[r2SCAN+SOC] AgCuIn2S4 (space group I-4) (remark: The undoped crystal's own electrons and holes change the coefficient by 10 μV/K or more up to 10¹⁹ per cm³ at 600 K and up to 10¹⁹ at 900 K, and the second set's often at heavier doping and lower temperature too. Those values, of which some even have their sign reversed, hang on the gap, and on giving electrons and holes the same relaxation time. r2SCAN usually makes a gap too narrow. HSE06 gives these bands a gap of 1.26 eV): undoped conductivity over relaxation time (300 K) = 0.00037 ×10¹⁸ per Ω m s, undoped conductivity over relaxation time (600 K) = 0.077 ×10¹⁸ per Ω m s, undoped conductivity over relaxation time (900 K) = 0.57 ×10¹⁸ per Ω m s
[r2SCAN+SOC] Sn5O6 (space group P21/c): undoped conductivity over relaxation time (best conducting, 900 K) = 0.00030 ×10¹⁸ per Ω m s, undoped conductivity over relaxation time (second, 900 K) = 0.00017 ×10¹⁸ per Ω m s, undoped conductivity over relaxation time (third, 900 K) = 0.00011 ×10¹⁸ per Ω m s